With DFT (PBEsol), we obtain for tetragonal calcium ruthenium trioxide (CaRuO3) (space group I4/mcm) (remark: doubtful) an enthalpy of formation of -1.89 eV atom⁻¹. With DFT (PBE), we obtain for hexagonal Mn3Pt3SbP2 (space group P-6) an enthalpy of formation of -0.24 eV atom⁻¹. With rev-vdW-DF2, we obtain for orthorhombic Au2AgIn (space group Pmm2) an enthalpy of formation of -0.12 eV atom⁻¹. Calculations on orthorhombic HfWTiN3 (space group Imm2) with vdW-DF-C09 yield an enthalpy of formation of -1.64 eV atom⁻¹. With PET-OMat-S (machine-learned potential), we obtain for orthorhombic In4Ga4As7Sb (space group Amm2) an enthalpy of formation of -0.24 eV atom⁻¹. Calculations on orthorhombic Au2PbPSb (space group Amm2) with DFT (PBE) yield an enthalpy of formation of 0.00 eV atom⁻¹. Calculations on Pb2SnTiO6 (space group P4/mmm) with DFT (PBE) yield an enthalpy of formation of -1.82 eV atom⁻¹. Calculations on orthorhombic Ge3Sn (space group Cmmm) with MACE-MPA-0 (machine-learned potential) yield an enthalpy of formation of 0.19 eV atom⁻¹. Calculations on AuAg (space group P-6m2) with SCAN (remark: doubtful: it includes the strain energy of another functional's geometry) yield an enthalpy of formation of -0.05 eV atom⁻¹. As measured, Ag0.5Au0.5 (alloy, Fm-3m) has a formation enthalpy of -0.95 kcal/mol (solid solution). With SevenNet-0 (machine-learned potential), we obtain for AlGa3P4 (space group R3m) an enthalpy of formation of -0.48 eV atom⁻¹. With DFT (PBE), we obtain for rhombohedral GaAlO3 (space group R32) (remark: doubtful: it includes the strain energy of another functional's geometry) an enthalpy of formation of -2.38 eV atom⁻¹. With DFT (PBE), we obtain for Y3Sc2InN6 (space group P2/m) (remark: doubtful: it includes the strain energy of another functional's geometry) an enthalpy of formation of -1.39 eV atom⁻¹. Calculations on tetragonal Ba2ZrTaO6 (space group P4/mmm) with DFT (PBEsol) yield an enthalpy of formation of -3.18 eV atom⁻¹. Calculations on hexagonal LiYTa (space group P63/mmc) with DFT (r2SCAN) yield an enthalpy of formation of 0.49 eV atom⁻¹. Calculations on Ni4GeSi3 (space group R3) with DFT (r2SCAN) yield an enthalpy of formation of -0.28 eV atom⁻¹. With MACE-MPA-0 (machine-learned potential), we obtain for orthorhombic TaTiN2 (space group Amm2) an enthalpy of formation of -1.28 eV atom⁻¹. Calculations on orthorhombic Ag3AuS2 (space group Ibam) with DFT (PBEsol) yield an enthalpy of formation of 0.08 eV atom⁻¹. With PET-OMat-S (machine-learned potential), we obtain for rhombohedral Sn2CGe (space group R3m) an enthalpy of formation of 0.64 eV atom⁻¹. Calculations on monoclinic WMoTe4 (space group P21/m) with DFT (LDA) (remark: doubtful: it includes the strain energy of another functional's geometry) yield an enthalpy of formation of -0.15 eV atom⁻¹. With PET-OMat-S (machine-learned potential), we obtain for RuNiGe2 (space group P21) an enthalpy of formation of -0.25 eV atom⁻¹. Calculations on rhombohedral In4Al3P3As4 (space group R3m) with DFT (PBEsol) yield an enthalpy of formation of -0.30 eV atom⁻¹. Calculations on rhombohedral Pb5P (space group R32) with DFT (PBE) yield an enthalpy of formation of 0.18 eV atom⁻¹. With PET-OMat-S (machine-learned potential), we obtain for cubic Fe3Sn (space group Fm-3m) an enthalpy of formation of 0.08 eV atom⁻¹. With DFT (PBEsol), we obtain for NbAs (space group I41md) an enthalpy of formation of -0.74 eV atom⁻¹.